First-principles data

compound  symmetry  system  theory  remark  result
wurtzite AlN with Sc on 25% of the cation sites  -  stress-free, one quasi-random Al36Sc12N48 cell, lowest unconstrained path found for polarization reversal in 48 formula units  r2SCAN+rVV10  -  volume per cation site at the transition state 22.67 Å3; saddle-point c/a ratio 1.539; computed E_gap (at the transition state) 3.22 eV
gas-phase dissociative ionization e⁻ + nacnac → CH3NC(CH3)CHCCH3⁺ (rearranged) + NMe + 2 e⁻  -  parent molecule: the neutral radical of the N,N'-dimethyl-2,4-pentanediiminato ligand  r2SCAN-D4//ωB97X-D3(BJ)  not checked against measurements  thermochemical onset at 0 K 9.12 eV
Ru(CO)2* → Ru(CO)* + CO* on Ru(0001) precovered with 3.9 N atoms/nm²  -  surface cell area 1.02 nm²  RPBE//rev-vdW-DF2  this method puts whole depositions too far uphill; the search may have missed a lower arrangement of the layer  reaction energy relative to isolated adsorbed species, without coadsorbate interactions 0.27 eV
the reaction MoH(Cp)* → MoH* + (Cp)* on Si-terminated tetragonal MoSi2(112)  -  -  rev-vdW-DF2  this method puts whole depositions too far uphill; the surface itself rearranges  reaction energy relative to isolated adsorbed species, without coadsorbate interactions 1.59 eV
amorphous Ga-Zn oxide (Ga:Zn = 1:2)  -  Ga atom (bonded to 4 O; 2.62 Å from the defect) at interstitial H (charge -1; as a hydroxyl; nearest metals Zn at 2.3 Å, Zn at 2.4 Å, Ga at 2.6 Å, Ga at 2.6 Å and Ga at 2.9 Å)  LAK on r2SCAN geometries  such values missed their lab check; a learned potential made the glass; metals trap two of the electrons, and in HSE06 such forms are almost never as stable as charge +1  ⁷¹Ga quadrupolar coupling constant C_Q -10.0 MHz
polar orthorhombic (Pca21) HfO2 with Pb on 6.25% of the cation sites and compensating vacancies on 3.12% of the O sites  -  mechanically free, single SQS configuration Hf30Pb2O62, uniform polarization flip, spacer layers turn polar and polar layers turn into spacers  DFT-r2SCAN  not checked against measurements  switching barrier Eb 78.9 meV per formula unit; ΔE between final and initial polarization states, E_final − E_initial, with dopants kept on their original sites 54.6 meV per formula unit; c-axis spontaneous polarization, half the polarization change on switching 44.7 μC/cm2
InGaZnO4:Ti (R3m, 11.1% substitution on the In site, [Ti] = 1.4×10²¹ cm⁻³)  -  Ga/Zn layer-ordered crystal, periodic neutral dopants, pristine r2SCAN cell, no SOC  HSE06 on r2SCAN geometries  not checked against measurements  mean energy of the majority-spin Ti d level in the conduction band (above the valence band edge) 6.00 eV; bottom of the majority-spin Ti d level in the conduction band (above the valence band edge) 5.80 eV; top of the majority-spin Ti d level in the conduction band (above the valence band edge) 6.30 eV; filling of the majority-spin Ti d level in the conduction band 0.0 %; share on Ti of the majority-spin Ti d level in the conduction band 58 %
reaction SiH2FBr(g) + e⁻ → SiH2F⁻(g) + Br(g)  -  -  r2SCAN-D4//ωB97X-D3(BJ)  not checked against measurements  thermochemical onset at 0 K 2.76 eV
elementary step cyclo[CH2CH2CHCHCH]* → c-C5H6* + H* on the aluminum-terminated Al3Ti(110) surface  -  -  optB88-vdW//rev-vdW-DF2  the same calculation in rev-vdW-DF2 missed its lab check  intrinsic activation energy of the surface step, from the adsorbed reactant 1.05 eV
a Ge dangling bond (backed by two Si and one Ge) with added H near the interface of SiO2 on relaxed Si0.5Ge0.5(001)  -  0.9 Å into the Si0.5Ge0.5 from interface 1  DFT-r2SCAN  one site in one model; a lower structure may be missing; the same calculation in HSE06 missed its lab check  defect passivation energy with a reservoir of H2 molecules and a mid-gap Fermi level in Si0.5Ge0.5 (negative for an exothermic reaction) -0.76 eV
adlayer of NH on Al-terminated γ-TiAl(110)  -  surface cell area 1.37 nm²  rev-vdW-DF2  the surface itself rearranges; lies above a mixture of thinner and denser layers in rev-vdW-DF2  work function Φ at 11.0 nm⁻² 2.93 eV
intermetallic ZrCuGa  P63/mmc  DFT-r2SCAN optimised crystal structure  PBEsol + Boltzmann transport with a constant mean free path  not checked against measurements; the lattice has imaginary phonons at 295 K in one or more functionals  transverse orbital magnetoresistance Δρ/ρ at Bλ = 100 T nm (averaged over three axes) 1.8 %; transverse orbital magnetoresistance Δρ/ρ at Bλ = 1000 T nm (averaged over three axes) 35 %; longitudinal orbital MR (three-axis average, field × mean free path = 100 T nm) 1.1 %; longitudinal orbital MR (three-axis average, field × mean free path = 1000 T nm) 18 %
wurtzite BeO  P63mc  C-for-Be substitution, 1E20 defects/cm3 of charge -4, C shifted off its lattice site (interstitial-like, adjacent vacancy), no phonon scattering by carriers, direction-averaged  HSE06 (partly with r2SCAN force constants) + T-matrix and Boltzmann transport  the same calculation in r2SCAN missed its lab check on dopants that give free carriers; the defect's scattering is probably a little low  lattice thermal conductivity reduction at room temperature 75 %; excess thermal resistivity at room temperature 7.9 m K/kW
anatase (TiO2)  -  Ca-for-Ti substitution  DFT-HSE06  -  dNN(Ca–O) at q = +2 2.11 angstrom; Ca off-site displacement, q = +2 0.07 angstrom; dNN(Ca–O) at q = 0 2.13 angstrom; Ca off-site displacement, q = 0 0.23 angstrom; dNN(Ca–O) at q = -2 2.14 angstrom; Ca off-site displacement, q = -2 0.00 angstrom
phosphosilicate glass (P/Si molar ratio 0.125, simulated as Si32P4O74)  -  one triplet O2 molecule, bottleneck of one supercell, Si9P1O10 ring, centered 2.06 Å from the nearest atom of the pristine host, shortest guest–host distance 2.51 Å for O···O  rev-vdW-DF2 on r2SCAN+rVV10 geometries  not checked against measurements; the glass is a bond-switching model; the search can miss sites where the gas takes an electron or reacts  permeation barrier (highest point on the lowest-barrier path through the glass, relative to the free gas) 0.76 eV; diffusion barrier (highest point on the lowest-barrier path through the glass, relative to the lowest-energy site) 0.93 eV
near-interface Si dangling bond with one Si–Si and two Si–O back bonds in a stack of SiO2 on Si0.75Ge0.25(110) coherently strained to Si  -  z = 1.4 Å into amorphous SiO2, with z = 0 at interface 1  TASK  one site in one model; shallow levels aren't counted  thermodynamically stable charge state for all Fermi levels in the Si0.75Ge0.25 gap 0.00 e
the gas-phase dissociation CF3I → CF2I + F  -  -  CCSD(T)//ωB97X-D3(BJ)  not checked against measurements  BDE at 0 K 5.12 eV
loss of Cl⁻ from SiCl2 on gas-phase electron attachment to leave neutral SiCl  -  -  B2GP-PLYP-D3(BJ)//ωB97X-D3(BJ)  not checked against measurements  thermochemical onset at 0 K 0.87 eV
aluminum nitride AlN  -  O-for-N substitution, defect charge -1, O relaxes away from the ideal site  DFT-r2SCAN  -  on-site IFC of O (softest axis) 6.6 eV/Å²; on-site force constant of O along the intermediate principal axis 18.5 eV/Å²; maximum principal value of the onsite force-constant tensor Φii of the oxygen atom 29.9 eV/Å²
zinc-blende BP  F-43m  F on P's site, charge +1, 1 unpaired electron, F relaxed off the site, no free-carrier scattering, 1e20 defects/cm³  HSE06 (partly with r2SCAN force constants) + T-matrix and Boltzmann transport  the same calculation in r2SCAN missed its lab check on dopants that give free carriers; leaves out scattering by the defect's spin or reorientation; from a small supercell, whose images affect the defect strongly  ⟨τph-def⁻¹⟩ at 1.5 THz (IFC perturbation only) 0.41 ns⁻¹; ⟨τph-def⁻¹⟩ at 2 THz (IFC perturbation only) 1.7 ns⁻¹; ⟨τph-def⁻¹⟩ at 3 THz (IFC perturbation only) 89 ns⁻¹; ⟨τph-def⁻¹⟩ at 4 THz (IFC perturbation only) 54 ns⁻¹; ⟨τph-def⁻¹⟩ at 6 THz (IFC perturbation only) 140 ns⁻¹; ⟨τph-def⁻¹⟩ at 8 THz (IFC perturbation only) 150 ns⁻¹
HfCl4 on 1 ML H-capped 4H-SiC(0001) (one H atop each top Si)  -  1.02 intact molecules per nm²  r2SCAN+rVV10  -  nearest nonbonded approach of adsorbate Hf to surface H 3.38 angstrom; largest change in Hf-Cl bond length on adsorption 0.003 angstrom
amorphous In-Ga-Zn oxide (In:Ga:Zn = 10:1:1)  -  In atom (bonded to 6 O and 1 H; to 6 O without the defect; 2.05 Å from the defect) at an O vacancy holding one H (charge +1; as H on metal; the missing O was bonded to 4 In; nearest metals In at 2.1 Å, In at 2.2 Å, In at 2.3 Å, In at 2.6 Å and In at 3.5 Å)  HSE06 on r2SCAN geometries  such values missed their lab check, which had only other elements; a learned potential made the glass  ¹¹⁵In NQCC (C_Q) -230 MHz
methylated amorphous SiO2 with 2.8 Si-CH3/nm² and 1.4 OH/nm² (model of SiOCH)  -  reaction O-H* + benzaldehyde → O-(benzaldehyde·H)*, 1.45 nm² supercell  r2SCAN+rVV10  not checked against measurements; one patch of a glass that a learned potential made; the slab may have a lower form  reaction energy to the adsorbed products, relative to the separated reactants -0.59 eV
IrAl  Pm-3m  free-standing 1.06 nm thick (110) film, 5 atomic layers, with 7.9 O atoms/nm² adsorbed in an ordered layer on the top face  DFT-r2SCAN  -  adsorption height of O relative to the highest film atom 0.84 angstrom; smallest O adatom–Al nearest-neighbour separation 1.80 angstrom; smallest O adatom–Ir nearest-neighbour separation 2.17 angstrom